LDA gives SbAsP6 in R3 a single-crystal elastic constant C33 of 48.64 GPa, a single-crystal elastic constant C44 of 43.10 GPa, a highest Gamma-point phonon wavenumber of the calculated cell of 395.5 cm⁻¹, a Poisson's ratio from the Hill-averaged bulk and shear moduli of 0.321, a longitudinal sound velocity vl (polycrystalline) of 4.214 km s⁻¹ and a polycrystalline transverse sound velocity of 2.166 km s⁻¹.